Calculated properties

LiMg7V15AsO32 [P1, No. 1]; r2SCAN+U; magnetic moment per atom 0.02 Bohr magnetons per atom
Sc3V11C12 [Cm, No. 8]; DFT-r2SCAN; magnetic moment per atom 0.00 Bohr magnetons per atom